Compound, Symmetry, Case, Method, Remark, Result
electron-impact fragmentation of BF3(OH2) gas into the anion BF3⁻ and the cation H2O⁺, -, -, r²SCAN-D4//ωB97X-D3(BJ), not checked against measurements, thermochemical threshold Eth(0 K) 13.10 eV
SiMe3(OH) adsorbed on bare Ru(0001), -, "molecular adsorption, coverage 0.99 nm⁻²", vdW-DF2, -, minimum O-Ru distance between adsorbate O and surface Ru 2.36 Å
ZnInGaO4, R3m, "Mg on In's site, ordered model, charge +1, no free-carrier scattering, 1e20 defects/cm³, averaged over directions", PBEsol (partly with r²SCAN force constants) + T-matrix and Boltzmann transport, "the same calculation in r2SCAN missed its lab check on dopants that give free carriers; the defect's scattering is probably a little low; the real, disordered material conducts heat much less well", lattice thermal conductivity at 300 K with defect scattering from force-constant changes only 17.6 W/m·K
antiferrodistortive SrTiO3, -, "Al atom occupying a Ti lattice site (Al(Ti)), charge +1, spin 1, about C1 symmetry, nucleus: O with 2 Ti at 1.90 to 2.04 Å and 2 Sr at 2.67 to 2.72 Å, 2.72 Å from the atom with the most spin, mean of 2 alike", HSE06, some of the distortion may be the host's own, smallest-magnitude principal value of the ¹⁷O hyperfine tensor 0.61 MHz; principal component of A(¹⁷O) with the second-largest magnitude 0.71 MHz; largest-magnitude principal value of the ¹⁷O hyperfine tensor -13.3 MHz; core-polarization contribution to the ¹⁷O isotropic hyperfine coupling constant 3.98 MHz
free-standing (001) slab of polar orthorhombic (Pca21) Hf0.5Zr0.5O2 with 6 cation layers, -, "polar axis c, Hf and Zr in alternate planes, with 2 × (OH⁻ added on the positive face and H⁺ added on the negative face) per 26 Å² cell, faces named by its polarization as cut", HSE06 on r²SCAN+rVV10 geometries, "not checked against measurements; the film left that phase as it relaxed, and what it became depends on the search; sensitive to the arrangement of H", vacuum level difference between the polar faces (positive minus negative) 0.00 eV
Al on Mo's site in free-standing monolayer 2H-MoTe2, -, -, rev-vdW-DF2, such values missed their lab check, "trap level Et − Ev (−2/−1) 1.23 eV; trap depth Ec − Et (−2/−1) -0.12 eV; Fermi-level position of the -1/-2 charge-state transition, with the vacuum level as zero -3.85 eV"
gaseous GeCl3(OSiMe3), -, name: trichloro(trimethylsiloxy)germane, ωB97M-V//ωB97X-D3(BJ), -, C 2p contribution to the orbital from which the electron is removed in vertical ionisation 54 %; O 2p contribution to the orbital from which the electron is removed in vertical ionisation 23 %; Si 3p contribution to the orbital from which the electron is removed in vertical ionisation 8 %; H 1s contribution to the orbital from which the electron is removed in vertical ionisation 6 %; RMS radius of the orbital vacated by vertical ionization 2.0 Å
hydroxylated (0001) surface of wurtzite ZnO with 5.6 bridging OH groups per nm², -, "surface Zn atom (bonded to 3 O; 1.5 Å below the adsorbate-free surface's top heavy atom) beside reacted AlMe2Cl (split into C2H6Al (on O) and Cl (on Zn)), coverage = 0.92/nm2", r²SCAN on r²SCAN+rVV10 geometries, the slab has an unscreened polarization field; other products may be lower, initial-state Bader charge of Zn (no core hole) 1.25 e; q_Bader(Zn) with the core hole (hole charge included) 1.81 e
TiAl, "P4/mmm, No. 123", "V_Al–S complex, 8 Ti and 4 Al around the sulfur atom", r2SCAN, "run without spin, though r2SCAN would give the crystal moments; rough, from a coarse k-mesh", trace of the relaxation volume tensor -4.0 Å³
"a single Rh adatom at a B step (with a triangular microfacet), with Ru in every second site of its edge, of Rh(111)", -, -, transition-state theory on PBEsol, the same calculation in r2SCAN+rVV10 missed its lab check on barriers; the added element's arrangement is assumed, single-path hop rate of a step-attached adatom along the step foot at 25 °C 0.047 s⁻¹; single-path hop rate of a step-attached adatom along the step foot at 100 °C 25 s⁻¹; single-path hop rate of a step-attached adatom along the step foot at 250 °C 32000 s⁻¹; single-path hop rate of a step-attached adatom along the step foot at 400 °C 1.7e+06 s⁻¹
Si, "Fd-3m, No. 227", "(111) cleavage through a layer of interstitial He, He areal density 1.95 nm⁻², i.e. 1 per 4 in-plane primitive cells, uncharged cell, interlayer spacing 2.36 Å at the cut", r²SCAN+rVV10 on r²SCAN geometries, not checked against measurements, "change in rigid work of separation per He atom relative to the pure crystal -0.57 eV; maximum traction under rigid separation (estimated at the r2SCAN peak-traction opening) 21.8 GPa; relative shift of the maximum traction from the pure-crystal value, estimated at the opening of maximum traction in r2SCAN -4.1 %"
a-Ta2O5 with a surface OH coverage of 4.7 per nm², -, "reaction [C6H5N]H* + Ru(EtCp)2 → [C6H5N]Ru(EtCp)* + EtCpH (Ru(EtCp)2 = bis(ethylcyclopentadienyl)ruthenium) at a full inhibitor layer of aniline (bound by aniline + OH* → C6H6N* + H2O; 3.9 per nm²), less one molecule per cell,, 10 Pa gas pressure, 1.27 nm² cell", transition-state theory on HSE06-D3(BJ)//r²SCAN+rVV10, not checked against measurements; crowded by its periodic images; one patch of a glass that a learned potential made; the slab has a lower form; with estimated vibrations, "log10 of net reaction events per site per second at 150 °C, disregarding competing reactions -28.9; log10 of net reaction events per site per second at 250 °C, disregarding competing reactions -23.8; log10 of net reaction events per site per second at 350 °C, disregarding competing reactions -20.4"
zinc-blende InP, "F-43m, No. 216", "Au atom occupying an In lattice site (Au(In)), spin state with total moment 3 μB for defect charge +1 and 2 μB for defect charge 0", DD-r²SCAN, the spin is unsure; such values missed their lab check, "spectral width of the emission at T = 0 K (e⁻ capture, initial q = +1) 0.12 eV"
fluorine transfer from adsorbed MoF5 to the Si-terminated (10-11) surface of hexagonal MoSi2 to form adsorbed MoF4, -, -, harmonic transition-state theory on r²SCAN+rVV10//rev-vdW-DF2, the same calculation in rev-vdW-DF2 missed its lab check on barriers; the surface itself rearranges; it probably has a faster way to split; further bonds break past the saddle, "200 °C forward rate constant, log10(k/s⁻¹) 9.9; 300 °C forward rate constant, log10(k/s⁻¹) 10.4; 400 °C forward rate constant, log10(k/s⁻¹) 10.8; log₁₀(k_−1/s⁻¹), reverse step, per site with θ = 1 for each reacting adsorbate, T = 300 °C 7.1; log10 γ at 300 °C, γ = reaction probability per gas-surface collision 0.0"
zinc-blende AlP, "F-43m, No. 216", "Cr in an interstitial position (Cr(i)), μi = μi(pure element) for every species", rev-vdW-DF2 with HSE06 band edges, a lower state may be missing; not checked against measurements, formation energy with the Fermi level at midgap 1.74 eV; preferred defect charge q with the electron chemical potential at mid-gap 1 e
"unsaturated bond on three-coordinate Si (nearest neighbors Ge, O and Si) near the boundary between SiO2 and the (001) face of Si0.5Ge0.5 strained to the lattice parameter of Si", -, "0.7 Å into the Si0.5Ge0.5 from interface 2, total charge +1, reaction: among the atoms of Si-H + H on an anion, a step that breaks O-H and forms H-H", r2SCAN, one path at one site in one model; a more direct path may be much lower; only H's modes are counted; the same calculation in HSE06 missed its lab check, "change in forward barrier height due to zero-point energy, for hydrogen -0.100 eV; change in forward barrier height due to zero-point energy, deuterated -0.071 eV; zero-point energy correction to the reverse barrier for hydrogen -0.007 eV; zero-point correction to the reverse barrier with deuterium -0.005 eV; reaction-energy shift from zero-point motion for ¹H -0.094 eV; ZPE(final state) − ZPE(initial state), D isotope -0.066 eV"